Computed values

gas-phase reaction HfCpCl3 + Si(OH)(NH2)3 → Hf(OSi(NH2)3)Cl3 + CpH, second reactant: a molecular model of a silanol on nitride; surface modeled: silicon nitride | ωB97X-D3(BJ) (remark: another of the model's groups binds in the highest saddle, which may lie too low) | entropy of activation at 298 K and 1 bar (singlet pathway, from separated reactants) -221.8 J/(mol K) | ZPE contribution to ΔH‡ relative to the separated reactants on the singlet surface -7.6 kJ/mol
chlorine incorporated in place of oxygen in the amorphous Ga₂O₃ network, charge +1, as a chloride ion, with Cl bonded to Ga at 2.19 Å, Ga at 2.53 Å, Ga at 2.55 Å | DFT (r2SCAN) (remark: a learned potential made the glass) | highest harmonic vibrational frequency of the defect atoms (host fixed) 341 cm⁻¹ | Bader charge q_Bader of that Cl -0.62 e